LAK ΔSCF on r²SCAN geometries run on TiN(001)/m-HfO2(010)/TiN(001) stack with 7.5 extra O atoms per nm², Ti atom (bonded to 1 O at 1.95 Å and 5 N at 2.01 to 2.33 Å; 2.4 Å from the defect's centre; in the electrode's outer plane) at an O vacancy (2.1 Å into the monoclinic HfO2(010) from the electrode's outer plane) in a stack (remark: atoms' shifts narrowly missed their lab check; one small model of the interface; includes a wider rearrangement of the stack) finished: Ti 2p BE shift vs. the same atom without the defect = -0.06 eV